With r2SCAN linear response, we obtain for LiNiS2 (I-42d) a magnon bandwidth from linear-response theory of 231 meV, a Weiss temperature from linear-response exchange parameters of -742 K and a spin-wave speed c from linear-response exchange parameters of 94.8 km/s.
Calculations on Sr2NbHO3 (Immm) with r2SCAN linear response yield a magnon bandwidth from linear-response theory of 300 meV, a Weiss temperature from linear-response exchange parameters of -647 K, a spin-wave speed c from linear-response exchange parameters of 149.1 km/s and a mean-field Néel temperature T_N from linear-response theory of 735 K.
Calculations on LiCuFe2O4 (Pm) with r2SCAN linear response yield a magnon bandwidth from linear-response theory of 140 meV, a Weiss temperature from linear-response exchange parameters of -1132 K and a spin-wave speed c from linear-response exchange parameters of 45.4 km/s.
In experiments on MnTe (phase not stated), the Curie-Weiss temperature is -690 K (hexagonal layered magnetic-ion lattice). Calculations on MnTe (Pnma) with r2SCAN linear response yield a magnon bandwidth from linear-response theory of 63 meV, a Weiss temperature from linear-response exchange parameters of -1021 K and a spin-wave speed c from linear-response exchange parameters of 19.4 km/s.
Calculations on PbOs2O6 (R32) with r2SCAN linear response yield a magnon bandwidth from linear-response theory of 277 meV, a Weiss temperature from linear-response exchange parameters of -637 K and a spin-wave speed c from linear-response exchange parameters of 89.9 km/s.
With r2SCAN linear response, we obtain for MnCuAs (Pnma) a magnon bandwidth from linear-response theory of 90 meV, a Weiss temperature from linear-response exchange parameters of -1252 K and a spin-wave speed c from linear-response exchange parameters of 39.3 km/s.
Calculations on CaVHO2 (P4/mmm) with r2SCAN linear response yield a magnon bandwidth from linear-response theory of 261 meV, a Weiss temperature from linear-response exchange parameters of -765 K and a spin-wave speed c from linear-response exchange parameters of 101.7 km/s.
Calculations on KV5S8 (Cm) with r2SCAN linear response yield a magnon bandwidth from linear-response theory of 318 meV, a Weiss temperature from linear-response exchange parameters of 342 K, a spin stiffness D from linear-response theory of 639 meV Å² and a mean-field TC from linear-response exchange parameters of 577 K.
With the spins' linear response (PBE+U, then linear spin waves), we obtain for Eu3Cu2P2N (R-3m) (transition: Curie) a magnon bandwidth from linear-response theory of 18 meV.
Measurements on CoO (MgO type, Fm-3m) find a Curie-Weiss temperature of -330 K. With r2SCAN linear response, we obtain for CoO (P4/nmm) a magnon bandwidth from linear-response theory of 102 meV and a Weiss temperature from linear-response exchange parameters of -350 K.
With r2SCAN linear response, we obtain for LaAc3Fe4O12 (R-3c) a magnon bandwidth from linear-response theory of 110 meV, a Weiss temperature from linear-response exchange parameters of -866 K and a spin-wave speed c from linear-response exchange parameters of 38.5 km/s.
With r2SCAN linear response, we obtain for LiMnO2 (P21/c) a magnon bandwidth from linear-response theory of 120 meV, a Weiss temperature from linear-response exchange parameters of 185 K and a spin-wave speed c from linear-response exchange parameters of 14.0 km/s.
Calculations on PdRuF6 (R-3) with r2SCAN linear response yield a magnon bandwidth from linear-response theory of 103 meV and a spin-wave speed c from linear-response exchange parameters of 22.3 km/s.
Calculations on RbKFe2F6 (I422) (transition: Néel) with r2SCAN linear response yield a magnon bandwidth from linear-response theory of 25 meV and a spin-wave speed c from linear-response exchange parameters of 9.5 km/s.
Calculations on BaReO3 (Pm-3m) with r2SCAN linear response yield a magnon bandwidth from linear-response theory of 348 meV, a Weiss temperature from linear-response exchange parameters of -1110 K and a spin-wave speed c from linear-response exchange parameters of 122.1 km/s.
With r2SCAN+U linear response, we obtain for Ca3Co3Fe2O12 (Ia-3d) (transition: Curie) (remark: probably too high) a magnon bandwidth from linear-response theory of 215 meV.
Calculations on BaFe2Se4 (I4/m) with r2SCAN linear response yield a magnon bandwidth from linear-response theory of 227 meV, a Weiss temperature from linear-response exchange parameters of -2092 K and a spin-wave speed c from linear-response exchange parameters of 101.3 km/s.
Calculations on CsCoFeO4 (P2221) with r2SCAN linear response yield a magnon bandwidth from linear-response theory of 310 meV, a Weiss temperature from linear-response exchange parameters of -2004 K and a spin-wave speed c from linear-response exchange parameters of 91.6 km/s.
With r2SCAN linear response, we obtain for Ba3CaRu2O9 (P-3m1) a magnon bandwidth from linear-response theory of 71 meV, a Weiss temperature from linear-response exchange parameters of -570 K and a spin-wave speed c from linear-response exchange parameters of 32.7 km/s.
With r2SCAN linear response, we obtain for LiOsO3 (R-3c) a magnon bandwidth from linear-response theory of 270 meV, a Weiss temperature from linear-response exchange parameters of -797 K and a spin-wave speed c from linear-response exchange parameters of 84.0 km/s.
With r2SCAN linear response, we obtain for CuMg2O2Cl2 (I4/mmm) a magnon bandwidth from linear-response theory of 597 meV, a Weiss temperature from linear-response exchange parameters of -278 K, a spin-wave speed c from linear-response exchange parameters of 192.2 km/s and a mean-field Néel temperature T_N from linear-response theory of 534 K.
Calculations on cubic CaMnO3 with r2SCAN linear response yield a magnon bandwidth from linear-response theory of 55 meV, a Weiss temperature from linear-response exchange parameters of -535 K and a spin-wave speed c from linear-response exchange parameters of 16.4 km/s.
Calculations on SrMnCl5 (Pmmm) with r2SCAN linear response yield a magnon bandwidth from linear-response theory of 44 meV, a Weiss temperature from linear-response exchange parameters of -293 K and a spin-wave speed c from linear-response exchange parameters of 31.0 km/s.
Calculations on RbFeTe2 (I-4m2) with r2SCAN linear response yield a magnon bandwidth from linear-response theory of 130 meV, a Weiss temperature from linear-response exchange parameters of -1089 K and a spin-wave speed c from linear-response exchange parameters of 59.0 km/s.
Experiment gives Mn2O3 (phase not stated) a Curie-Weiss temperature of -188 K. With r2SCAN linear response, we obtain for Mn2O3 (Immm) a magnon bandwidth from linear-response theory of 208 meV, a Weiss temperature from linear-response exchange parameters of 606 K and a spin-wave speed c from linear-response exchange parameters of 16.3 km/s.
With r2SCAN linear response, we obtain for Ba2Ag2CoO2Se2 (I4/mmm) a magnon bandwidth from linear-response theory of 50 meV.